DFT results

formula & symmetry & case & functional & result \\
\hline
CaLaNS & R3m & at 600 K & r2SCAN & median phonon mean free path for heat conduction 9.9 nm; thermal-conductivity-weighted median phonon group velocity 2.7 km s⁻¹; median heat-carrier lifetime 3.4 ps \\
Ca₂BrClF₂ & P4mm & - & r²SCAN+rVV10 & mean vibrational wavenumber of the Ca sublattice 198 1/cm; mean vibrational wavenumber of the Br sublattice 109 1/cm; mean vibrational wavenumber of the Cl sublattice 161 1/cm; mean vibrational wavenumber of the F sublattice 284 1/cm \\